Calculated properties

vanadium platinum germanide (VPtGe) in P2₁/m, #11 by LDA+SOC → density of states N(E) averaged over approximately EF ± 0.2 eV 0.541 states/eV per atom
Ti-Mo-Ru compound TiMoRu₆ in P4/mmm, #123 by PBEsol+SOC → density of states N(E) averaged over approximately EF ± 0.2 eV 1.163 states/eV per atom